First-principles data

- monoclinic BiRb<sub>3</sub>Cl<sub>6</sub> (P2<sub>1</sub>/c, No. 14): HSE06 hybrid DFT calculated minimum direct band gap 5.15 eV, calculated electronic band gap E<sub>g</sub> with SOC included 3.93 eV, calculated direct band gap with SOC 3.97 eV
- monoclinic MnP<sub>2</sub>O<sub>8</sub> (C2/c, No. 15): r2SCAN+U calculated minimum direct band gap 2.10 eV
- orthorhombic LaGe (Cmcm, No. 63): r2SCAN meta-GGA normalized volume derivative of the magnetic moment, (V/M)(dM/dV) -0.02, B 66.1 GPa
- tetragonal La<sub>2</sub>CaO<sub>2</sub> (I4/mmm, No. 139): r2SCAN+rVV10 d<sub>NN</sub>(La–O) 2.38 Å, closest Ca–Ca contact distance 4.15 Å
- orthorhombic ZnLa<sub>12</sub>Si<sub>5</sub> (Immm, No. 71): r2SCAN meta-GGA electric field gradient (EFG) V<sub>zz</sub> at zinc nuclei -0.52 ×10²¹ V/m², Zn-site field-gradient asymmetry parameter 0.44, unsigned quadrupole coupling constant (QCC) of Zn 1.53 MHz, frequency of the uppermost Zn NQR line 0.444 MHz
- monoclinic RhCa<sub>6</sub>Sr (C2/c, No. 15): r2SCAN meta-GGA d<sub>NN</sub>(Ca–Rh) 2.75 Å, d<sub>NN</sub>(Sr–Ca) 4.01 Å
- cubic VPd<sub>3</sub>Se<sub>4</sub> (P-43m, No. 215): r2SCAN+rVV10 wavelength of the dip in R(λ) 530 nm, R<sub>min</sub> at the reflectivity dip 22 %
- tetragonal CmOI (P4/nmm, No. 129): r2SCAN+rVV10 m<sub>e</sub>* (∥ ab) 1.1 m_0
- monoclinic AgCaGe<sub>2</sub>O<sub>6</sub> (C2/c, No. 15): r2SCAN meta-GGA E_above_hull 67 meV atom⁻¹, cohesive energy 4.77 eV atom⁻¹, mass density 4.72 g/cm³
- orthorhombic BaSbO<sub>2</sub>I (Cmcm, No. 63): r2SCAN+rVV10 electric field gradient (EFG) V<sub>zz</sub> at iodine nuclei 8.18 ×10²¹ V/m², I-site field-gradient asymmetry parameter 0.28, unsigned quadrupole coupling constant (QCC) of I 136 MHz, frequency of the uppermost I NQR line 40.2 MHz
- monoclinic CrAl<sub>2</sub>InSe<sub>6</sub> (C2/c, No. 15): r2SCAN meta-GGA d<sub>NN</sub>(Al–Se) 2.36 Å, d<sub>NN</sub>(Cr–Se) 2.56 Å, d<sub>NN</sub>(In–Se) 2.70 Å
- tetragonal GaAg<sub>2</sub>BSe<sub>4</sub> (I-4, No. 82): r2SCAN meta-GGA C11 93.5 GPa, C12 56.4 GPa, C13 55.7 GPa, C33 74.1 GPa, C44 11.0 GPa, C66 29.5 GPa
- cubic Cu<sub>3</sub>PF<sub>12</sub> (Im-3m, No. 229): r2SCAN meta-GGA maximum spin moment within an atomic sphere 0.86 μB
- orthorhombic GaNb<sub>3</sub>N (Cmcm, No. 63): r2SCAN meta-GGA imaginary dielectric function ε<sub>2</sub> (interband only) at 3 eV 17, imaginary dielectric function ε<sub>2</sub> (interband only) at 5 eV 9.1
- TaCo4B2 (Cmmm): r2SCAN meta-GGA real part ε<sub>1</sub> of the complex permittivity for 633 nm light -5.8, imaginary part of the dielectric constant at a wavelength of 633 nm 23
- triclinic C<sub>38</sub>H<sub>38</sub>O<sub>2</sub> (P-1, No. 2): r2SCAN+SOC bandgap (r2SCAN, SOC included) 1.46 eV